Computed values

Al diffusion along the Σ7 (21-30)[0001] symmetric tilt grain boundary in hcp Ru by RPBE (remark: the same calculation in r2SCAN missed its lab check) => segregation energy from its most stable site in bulk Ru (negative if bound) -0.72 eV